Simulation summary

1. Pb6CdS7 in I4/mmm, tetragonal, (001) biaxial strain, ε = -0.5%: r²SCAN computed smallest valence-to-conduction band gap at the same k-point 1.000 eV